DFT results

Formula & Symmetry & Theory & Result \\
\hline
GaO(OH) & R3m & r2SCAN & ε$_{∞}$ 3.28; wavenumber of the lowest optical phonon at the Γ point 295 cm⁻¹; ω$_{max}$(Γ) with LO–TO splitting 3015 cm⁻¹ \\
GaSb (dopant: Si, doping density: 10^18.5/cm³, growth: 520 °C at anion share 0.2) & - & VASP (PBEsol with hybrid band edges) & common logarithm of the number of holes per cubic centimeter 18.58; acceptor level above the valence band maximum 0.0101 eV; log10 of the compensating charge concentration in cm⁻³ 14.78; log₁₀ solid solubility (cm⁻³) 19.54; μ − μ$_{sat}$ -0.327 eV \\